r2SCAN+SOC predicts that CaCd2ZnTe4 (space group R3m) has a V/N of 35.5 A^3/atom.
r²SCAN gives YNiSi (space group P-6m2) (remark: doubtful: it relaxed to a cell whose proportions differ from the given one's by over 8%) an electronic density of states near the Fermi level (within about 0.2 eV) of 0.806 states/eV per atom, a ⟨v_F⟩ of 4.278 10⁵ m/s, a VRH shear modulus G of 45.10 GPa, a VRH Young's modulus of 119.3 GPa, a single-crystal elastic constant C11 of 192.2 GPa and a single-crystal elastic constant C12 of 104.9 GPa.
PBEsol+U predicts that Gd3GaO (space group Pm-3m) (uniaxial strain ε = -3.6% along [001]) (remark: not the ground state) has a theoretical band gap of 0.00 eV.
revTPSS gives Li2N3Br (space group P4/mbm) a V/N of 14.7 A^3/atom.
GGA-PBEsol predicts that Cs2AgCl7 (space group I4/mmm) (uniaxial strain ε = +2.4% along [001]) has a theoretical band gap of 0.98 eV.
LDA predicts that GeSb2Se4 (space group R-3m) has a single-crystal elastic constant C44 of 40.02 GPa and a ν_VRH of 0.225.
MACE-MPA-0 (machine-learned potential) predicts that CoCuSn2 (space group P-3m1) has a V/N of 18.0 A^3/atom.
SCAN+rVV10 gives K3LaTb2S6 (space group C2/m) (remark: doubtful: it includes the strain energy of another functional's geometry) a formation energy of -2.22 eV per atom.
rev-vdW-DF2 predicts that InAl3As4 (space group P3m1) has a formation energy of -0.39 eV per atom.
BEEF-vdW predicts that Zr2TiTe6 (space group P-3m1) (remark: without LO-TO splitting) has a highest-frequency Γ mode without LO–TO splitting of 235 1/cm.
DD-PBE0 predicts that BaSn2O3 (space group C2/c) (shear strain of +0.75% between the [001] and [010] directions) has a theoretical E_g (direct) of 2.579 eV.
MACE-MPA-0 (machine-learned potential) gives Nb4Co3Ir (space group I4/mmm) a V/N of 14.8 A^3/atom.